Q: What does ωB97M-V//ωB97X-D3(BJ) give for gaseous Fe(CO)3(py)⁻ (doublet, anion of: tricarbonyl(pyridine)iron) (remark: spin-contaminated)?
A: The relative electronic energy of the quartet state (doublet = 0) is 0.28 eV.